At the r²SCAN+rVV10 level, wurtzite GaN with 4.17% Fe on the cation sublattice (cell and ions relaxed to zero stress, single Ga₄₆Fe₂N₄₈ SQS cell) (remark: this method missed its lab check) shows an optical permittivity perpendicular to c of 5.57 and an optical permittivity along c of 5.74.